According to r²SCAN, the (1 1 0) surface of tetragonal ThNiSi (thorium nickel silicide) (space group I4_1md, No. 109) (slab thickness = 7.1 Å) has a mean distance to the nearest neighbour of 2.500 Å, a distance between the film's outermost nuclei of 5.701 Å and a shortest distance between two atoms of 2.265 Å.